* HfPd₂Al (P6₃/mmc, hexagonal): LAK volume 17.4 Å³/atom